First-principles data

compound  symmetry  case  method  remark  E_surf [J/m2]
Hf2TiNi2  Immm, #71  (001) facet, 4.2-Å-thick slab  LDA  doubtful: it includes the strain energy of another functional's geometry  2.5
dipotassium ditungstate  P21/c, #14  (010) facet, 6.9-Å-thick slab  LDA  -  0.3
Al4GaP3As2  Cm, #8  (010) facet, 5.9-Å-thick slab  PBEsol  -  1.0
Ti2GaC  R3m  (11-20) surface, 4.6 Å film  r²SCAN+SOC  doubtful: it includes the strain energy of another functional's geometry  2.4
Pd3Au  I4/mmm  (100) surface, 3.9 Å film  EAM (force field)  -  1.5
RhGe4  P3121, #152  (10-10) facet, 3.6-Å-thick slab  WC  doubtful: it includes the strain energy of another functional's geometry  1.1
La2PtGa  P21/m, #11  (010) facet, 6.5-Å-thick slab  PBEsol  -  1.0
La6Ru2Zn  C2/m  (010) surface, 7.8 Å film  r2SCAN  -  0.8
Nb2Co3Sn  P63/mmc  (10-10) surface, 12.9 Å film  r²SCAN+rVV10  -  3.0
Mg5CdS6  C2/m, #12  (010) facet, 16.6-Å-thick slab  SevenNet-l3i5 (machine-learned potential)  -  0.8
LuPtP  P-6m2, #187  (11-20) facet, 6.1-Å-thick slab  PBEsol  -  1.6
MnCo4Ni8  C2/m, #12  (100) facet, 7.8-Å-thick slab  PET-OMat-S (machine-learned potential)  -  2.6
La3CoGa3Sn2  P-62m, #189  (10-10) facet, 19.2-Å-thick slab  PBEsol  -  0.8
CoSn  P63/mmc, #194  (10-10) facet, 6.7-Å-thick slab  LDA  doubtful: it includes the strain energy of another functional's geometry  1.7
Sr2AsI  R-3m, #166  (11-20) facet, 18.2-Å-thick slab  PBEsol+D3  doubtful: it includes the strain energy of another functional's geometry  0.8
Cd2ZnSeTe2  Cmc21  (100) surface, 6.6 Å film  r²SCAN+D3(BJ)-ATM  -  0.4